We ran DFT-r2SCAN on Zn_In-H complex near the a-HfO2/a-In2O3 interface (in the amorphous In2O3, 3.1 Å away from interface 1) (remark: one site in one model; shallow levels aren't counted; its depth differs with its charge) and found that its most stable defect charge state with the Fermi energy at the amorphous In2O3 valence-band edge is 2 e and its stable charge state at the CBM of amorphous In2O3 is 0.00 e.